Computed values

FeB-type TiSi in Pnma, (001) surface, 7.4 Å film; r²SCAN; surface energy: 2.59 J/m2
hexagonal NbMoB₄ in P6/mmm, #191, (112̄0)-oriented surface, film 7.7 angstroms in thickness; GGA-PBE (remark: doubtful: it includes the strain energy of another functional's geometry); surface energy: 2.33 J/m2
wurtzite CdTe, (101̄0)-oriented surface, film 8.1 angstroms in thickness; LDA (remark: doubtful: it includes the strain energy of another functional's geometry); surface energy: 0.30 J/m2
monoclinic Hg₃S₂Se in Cm, #8, (010)-oriented surface, film 12.6 angstroms in thickness; PBE+D3; surface energy: 0.31 J/m2
trigonal SrMgCuSb₂ in P3m1, #156, (112̄0)-oriented surface, film 6.7 angstroms in thickness; PET-OMAD-S (machine-learned potential); surface energy: 0.46 J/m2
tetragonal YRh₂Si₂ in I4/mmm, #139, (100)-oriented surface, film 6.0 angstroms in thickness; PET-OMat-S (machine-learned potential); surface energy: 1.83 J/m2
orthorhombic TaNb₃N₄ in Imm2, #44, (100)-oriented surface, film 5.9 angstroms in thickness; r²SCAN (remark: doubtful: it includes the strain energy of another functional's geometry); surface energy: 3.21 J/m2
Ru2Ni2Cu in C2/m, (001) surface, 5.4 Å film; PET-OMat-S (machine-learned potential); surface energy: 3.12 J/m2
hexagonal HfWN₂ in P6̄m2, #187, (112̄0)-oriented surface, film 7.3 angstroms in thickness; GGA-PBEsol; surface energy: 2.68 J/m2
Hf2Al3 in Fdd2, (100) surface, 4.7 Å film; PET-OMAD-S (machine-learned potential); surface energy: 1.87 J/m2
monoclinic NiAl₅ in P2/m, #10, (001)-oriented surface, film 19.4 angstroms in thickness; EAM (force field) (remark: doubtful: the cells may differ in a second way, such as a distortion that only some of them made, so their differences needn't come from the stated change); surface energy: 1.00 J/m2
Pb2CGe in R3m, (11-20) surface, 8.2 Å film; LDA (remark: doubtful: it includes the strain energy of another functional's geometry); surface energy: 1.10 J/m2
orthorhombic Ni₄GeSi in Pmn2₁, #31, (010)-oriented surface, film 15.0 angstroms in thickness; BLYP (remark: doubtful: it includes the strain energy of another functional's geometry); surface energy: 1.11 J/m2
AuCu3-type LuGa₃, (111)-oriented surface, film 4.8 angstroms in thickness; WC (remark: doubtful: it includes the strain energy of another functional's geometry); surface energy: 1.12 J/m2
CrB4 in Immm, (110) surface, 7.3 Å film; LDA (remark: doubtful: it includes the strain energy of another functional's geometry); surface energy: 2.81 J/m2
rhombohedral MgZnS₂ in R3m, #160, (112̄0)-oriented surface, film 7.8 angstroms in thickness; GGA-PBE (remark: doubtful: it includes the strain energy of another functional's geometry); surface energy: 0.47 J/m2
monoclinic Si₂GeN₄ in P2₁/m, #11, (010)-oriented surface, film 5.9 angstroms in thickness; revPBE+D3(BJ) (remark: doubtful: it includes the strain energy of another functional's geometry); surface energy: 2.75 J/m2
CaF2-type CoSi₂, (111)-oriented surface, film 15.4 angstroms in thickness; AM05 (remark: doubtful: it includes the strain energy of another functional's geometry); surface energy: 1.70 J/m2
orthorhombic TiPdSi₂ in Pmc2₁, #26, (010)-oriented surface, film 9.5 angstroms in thickness; GGA-PBEsol; surface energy: 1.55 J/m2
wurtzite ZnO, (101̄0)-oriented surface, film 8.5 angstroms in thickness; GGA-PBEsol (remark: doubtful: it includes the strain energy of another functional's geometry); surface energy: 0.93 J/m2
W3GeSi5 in Imm2, (010) surface, 4.9 Å film; GGA-PBE; surface energy: 2.63 J/m2
Zr₂CS MAX phase, (112̄0)-oriented surface, film 6.8 angstroms in thickness; r²SCAN (remark: doubtful: it includes the strain energy of another functional's geometry); surface energy: 2.37 J/m2
beta-Ga₂O₃, (100)-oriented surface, film 12.1 angstroms in thickness; LDA (remark: doubtful: it includes the strain energy of another functional's geometry); surface energy: 0.83 J/m2
orthorhombic In₂SeS in Pmn2₁, #31, (100)-oriented surface, film 4.1 angstroms in thickness; LDA (remark: doubtful: it includes the strain energy of another functional's geometry); surface energy: 0.36 J/m2